First-principles data

the reaction NH3* + F* → NH2* + HF* on Rh(111) was studied in RPBE//rev-vdW-DF2 (remark: not checked against measurements), where its reaction energy (each species adsorbed separately) equals 0.16 eV.
Within RPBE//rev-vdW-DF2, the surface reaction CH3C(CH2)CH3* + O* ⟶ CH3C(CH2)CH2* + OH* on the W(110) slab (remark: not checked against measurements) is found to have a reaction energy (each species adsorbed separately) of 0.51 eV.
the surface reaction Ru(PF2)(PF3)2_ads → Ru(PF2)(PF3)_ads + PF3_ads over Ru(0001) was studied in r²SCAN+rVV10//rev-vdW-DF2 (remark: this method puts whole depositions too far uphill), where its reaction energy (each species adsorbed separately) equals -0.50 eV.
Within rev-vdW-DF2//r²SCAN+rVV10, the reaction O-SiMe3* + H2O → O-H* + SiMe3(OH) (inhibitor's displacement; following O-H* + SiMe3(NMe2) → O-SiMe3* + HNMe2; the grafted Si is bonded to one O of the surface) on hydroxylated α-Al2O3(0001), with 15.3 bridging OH per nm² (1.37 nm² cell) (remark: not checked against measurements; other bonds change too) is found to have a reaction energy (from the separated reactants to the separated products) of 0.08 eV, a reaction energy (from the separated reactants to the adsorbed products, before desorption) of -0.73 eV and a desorption energy of the gaseous product of 0.81 eV.
the elementary step Mo(NH3)(OH)* → Mo(H2O)(NH2)* on β-Mo2N(001) with Mo/N termination was studied in rev-vdW-DF2 (remark: this method puts whole depositions too far uphill), where its reaction energy (each species adsorbed separately) equals 0.35 eV.
Within RPBE//r²SCAN+rVV10, the reaction SiCl2(g) → SiCl2* (addition to dangling bonds; one Si atom bonds to the bare site) at a bare Si atom on otherwise H-covered 4H-SiC(0001) (a neighbouring Si bears H, 0.98 nm² cell) (remark: not checked against measurements) is found to have a reaction energy (from the separated reactants to the product) of -0.71 eV.
Within ωB97M-V//r²SCAN+rVV10, the etch step (*Ge)(*Si)(*SiH)SiH + H(g) → (*Ge)(*Si)SiH2 + *SiH• (H• breaking the Si-Si dimer bond; Ge in place of one of the site's Si neighbours) on (2×1) Si(100) with H on every dimer atom, one each (1.18 nm² surface cell) (remark: not checked against measurements) is found to have a reaction energy (from the separated reactants to the product) of -1.26 eV.
Within RPBE//r²SCAN+rVV10, the reaction O-SiH(NMe2)2* → O-SiH2(NMe2)* + MeN=CH2 (β-hydride elimination; following O-H* + SiH(NMe2)3 → O-SiH(NMe2)2* + HNMe2; the grafted Si is bonded to one O of the surface) on amorphous SiO2 with 4.1 OH per nm² (1.45 nm² cell) (remark: not checked against measurements; one patch of a glass that a learned potential made) is found to have a reaction energy (to the separated products) of 1.68 eV, a reaction energy (to the separated products, at the best site found) of 1.30 eV, a reaction energy (to the adsorbed products, before desorption) of 1.54 eV and a desorption energy of the gaseous product of 0.14 eV.
the H-transfer step from adsorbed CH2CH2CCCHCHC to the Ir(211) surface, CH2CH2CCCHCHC* → CHCH2CCCHCHC* + H* was studied in r²SCAN+rVV10//rev-vdW-DF2 (remark: not checked against measurements), where its reaction energy (each species adsorbed separately) equals -0.37 eV.
Within rev-vdW-DF2, SiHBr(ads) → SiH(ads) + Br(ads) on Si-terminated NbSi2(10-12) (remark: not checked against measurements) is found to have a reaction energy (each species adsorbed separately) of -0.63 eV.
Within r²SCAN+rVV10//rev-vdW-DF2, the reaction SiH2SiH2* → 2 SiH2* on Si-terminated C49-TiSi2(021) (axes a < c < b) (remark: not checked against measurements) is found to have a reaction energy (each species adsorbed separately) of 0.35 eV.
the reaction Co(PF3)* → Co* + PF3* on Al/Co-terminated CoAl(110) was studied in rev-vdW-DF2 (remark: this method puts whole depositions too far uphill; the program warned about an electronic state), where its reaction energy (each species adsorbed separately) equals -0.66 eV.
Within RPBE//rev-vdW-DF2, Al(N(CH3)2)F* → Al(N(CH3)2)* + F* on the Al-terminated γ-TiAl(110) surface (remark: this method puts whole depositions too far uphill) is found to have a reaction energy (each species adsorbed separately) of 0.88 eV.
Within r²SCAN+rVV10//rev-vdW-DF2, the reaction tmeda* → CH3N(CH3)CH2CHN(CH3)CH3* + H* on Al/Ni-terminated NiAl(110) (tmeda: tetramethylethylenediamine) (remark: not checked against measurements) is found to have a reaction energy (each species adsorbed separately) of 0.08 eV.
Within r²SCAN+rVV10//rev-vdW-DF2, the surface reaction CH2CH_ads → C2H2_ads + H_ads on TiN(100), N/Ti termination (remark: not checked against measurements) is found to have a reaction energy (each species adsorbed separately) of 1.35 eV.
the surface reaction SiHF2_ads → SiF2_ads + H_ads on CoSi2(110), Co/Si termination was studied in optB88-vdW//rev-vdW-DF2 (remark: not checked against measurements), where its reaction energy (each species adsorbed separately) equals 0.08 eV.
Within rev-vdW-DF2, the reaction SiH2I* → SiH2* + I* on Si-terminated TaSi2(10-12) (remark: not checked against measurements; the surface itself rearranges) is found to have a reaction energy (each species adsorbed separately) of -0.73 eV.
the reaction AlBrCl2* → AlCl2* + Br* on Al-terminated Al3Ta(110) was studied in optB88-vdW//rev-vdW-DF2 (remark: this method puts whole depositions too far uphill), where its reaction energy (each species adsorbed separately) equals 0.42 eV.
Within r²SCAN+rVV10, the reaction Si-CH3 + NH3 → Si-NH2 + CH4 of one molecule with one Si-CH3 bond in amorphous porous organosilicate (SiCOH) with a 2:3 molar ratio of methyl groups to silicon (Si27C18O45H54 structural model) (one representative site, d(Si–C) = 1.84 Å, attacked Si bound to 3 O + 1 C, leaving C to 3 H + 1 Si, ∠Si–C–X = 111°, 111°, 112°) (remark: this method missed its lab check on reaction energies; the glass is a bond-switching model) is found to have a reaction energy (from the free gas and the empty glass, with the by-product removed to the gas, negative if favourable) of -0.68 eV.
Within HSE06-D3(BJ)//r²SCAN+rVV10, the etch step F2(g) → F (on a further Si) + F (on the site's own Si and its neighbour Ge), with the surface's Si-Ge (the named bond) parted (the first reaction of F2 near the Si-Ge dimer bond of (*Ge)(*GeH)(*Si)SiH) on 2×1-reconstructed Si0.5Ge0.5(100) surface, one H per dimer atom (initial Si site coordination: 1 H at 1.49 Å + 1 Si at 2.36 Å + 2 Ge at 2.40/2.45 Å, A_cell = 1.22 nm²) (remark: not checked against measurements; one random arrangement of the alloy) is found to have a reaction energy (from the separated reactants to the product) of -5.74 eV.
Within rev-vdW-DF2//r²SCAN+rVV10, the etch step *MoF + *F → MoF2(g) (the Mo is an adatom, and takes F from the terrace) on Mo(110) with a terrace F density of 0.9 per nm² (1.12 nm² surface cell) (remark: not checked against measurements; the open-shell product is less sure) is found to have a reaction energy (to the separated products) of 5.16 eV, a desorption energy of the gaseous product of 4.79 eV and a desorption energy of the gaseous product (from its lowest adsorbed form found) of 5.48 eV.
C2H5* → C2H4* + H* on Al-terminated θ-CuAl2(001) with 10.9 N/nm² preadsorbed (surface cell area 1.46 nm²) was studied in r²SCAN+rVV10//rev-vdW-DF2 (remark: not checked against measurements; the surface itself rearranges; may include a further rebuilding of the surface), where its reaction energy (each species adsorbed separately) equals 1.18 eV.
Within rev-vdW-DF2//r²SCAN+rVV10, the reaction O-H* + Hf(NMe2)4 → O-Hf(NMe2)3* + HNMe2 (Hf(NMe2)4 = tetrakis(dimethylamido)hafnium) at a full inhibitor layer of ethanol (bound by EtOH + OH* → C2H5O* + H2O; 3.4 per nm²) on amorphous MoO3 with 4.1 OH per nm² (a model of molybdenum's native oxide) (1.46 nm² cell) (remark: not checked against measurements; may be too low, as electrons probably enter the slab's coarsely sampled conduction band; one patch of a glass that a learned potential made) is found to have a reaction energy (from the separated reactants to the separated products) of -1.36 eV.
Within HSE06-D3(BJ)//r²SCAN+rVV10, the reaction [C4H9S]* + MoO2Cl2 → Cl* + [C4H9S]MoO2Cl at a full inhibitor layer of butanethiol (bound by BuSH + OH* → C4H9S* + H2O; 2.7 per nm²) on amorphous TiO2 with 4.1 OH/nm² (1.46 nm² supercell) (remark: not checked against measurements; in the adsorbed product the ligand only bridges to the surface; one patch of a glass that a learned potential made) is found to have a reaction energy (from the separated reactants to the adsorbed products) of -1.42 eV.
The reaction O-H* + HfCp(NMe2)3 → O-Hf(C5H5)(NMe2)2* + HNMe2 (HfCp(NMe2)3 = (cyclopentadienyl)tris(dimethylamido)hafnium) at a full inhibitor layer of acetylacetone (enol) (bound by Hacac + OH* → C5H7O2* + H2O; 3.3 per nm²), less one molecule per cell, on amorphous HfO2 with 6.7 OH/nm² (1.19 nm² supercell) was studied in rev-vdW-DF2//r²SCAN+rVV10 (remark: not checked against measurements; a surface atom is drawn up, over an unknown barrier; one patch of a glass that a learned potential made), where its reaction energy (from the separated reactants to the adsorbed products) equals 0.23 eV and its reaction energy (from the separated reactants to the separated products) equals -0.21 eV.
the reaction CH2NH2* → CHNH2* + H* on Si-terminated Mo3Si(110) was studied in r²SCAN+rVV10//rev-vdW-DF2 (remark: not checked against measurements), where its reaction energy (each species adsorbed separately) equals 0.52 eV.
the reaction CNH* → NH* + C* on Si-terminated Mo5Si3(110) was studied in rev-vdW-DF2 (remark: not checked against measurements), where its reaction energy (each species adsorbed separately) equals -0.58 eV.
the reaction Al(N(CH3)2)* → Al* + N(CH3)2* on Al-terminated Al3Ti(110) was studied in RPBE//rev-vdW-DF2 (remark: this method puts whole depositions too far uphill), where its reaction energy (each species adsorbed separately) equals -0.20 eV.
SiClOC(CH3)(CHC(CH3)(O))* → acac* + SiCl* on the Si-terminated (011) surface of MnP-type RhSi (b < a < c) (acac: acetylacetonate) was studied in RPBE//rev-vdW-DF2 (remark: not checked against measurements), where its reaction energy (each species adsorbed separately) equals 0.89 eV.
Within PBE0-D3(BJ) on r²SCAN+rVV10 geometries, the reaction Si-O + HCl → Si-Cl + H-O of one molecule with one Si-O bond in phosphosilicate glass with one P to eight Si (modelled as Si32P4O74) (at one 1.63 Å bond picked for a low transition state, with the attacked Si bonded to 4 O, and the leaving O to 2 Si at an angle of 127° to the bond) (remark: the same calculation in r2SCAN+rVV10 missed its lab check on reaction energies; the glass is a bond-switching model) is found to have a reaction energy (from the free gas and the empty glass, negative if favourable) of 0.19 eV.
CH2CH* → C2H2* + H* on the Si-terminated (10-11) surface of hexagonal MoSi2 was studied in RPBE//rev-vdW-DF2 (remark: not checked against measurements), where its reaction energy (each species adsorbed separately) equals -0.13 eV.
the reaction AlBr* + H* → Al* + HBr* on Al/Sc-terminated Al3Sc(111) was studied in RPBE//rev-vdW-DF2 (remark: this method puts whole depositions too far uphill), where its reaction energy (each species adsorbed separately) equals 1.87 eV.